DFT results

MgZnO₂ (space group Pmc2₁), Cr_Mg, an ordered alloy; DD-RSH-CAM (remark: this method missed its lab check on levels); zero phonon line (electron capture at charge +2): 3.38 eV; relaxation energy (electron capture at charge +2): 1.61 eV; mean phonon energy (electron capture at charge +2): 91 meV; lower bound on the Huang Rhys factor (electron capture at charge +2): 17.7; classical barrier to nonradiative capture (electron capture at charge +2): 0.48 eV; emission peak if radiative (electron capture at charge +2): 1.77 eV
luzonite Ga₃AlAs₄ (space group P4̄3m), Nb_Ga, an ordered alloy; r²SCAN with HSE06 band edges; zero phonon line (electron capture at charge +1): 1.22 eV; relaxation energy (electron capture at charge +1): 0.10 eV; emission width at 300 K (electron capture at charge +1): 0.17 eV